Computed values

Formula & Space group & Method & Calculated band gap Eg [eV] \\
\hline
LaY3 & Cmcm & DFT (PBEsol) & 0.0 \\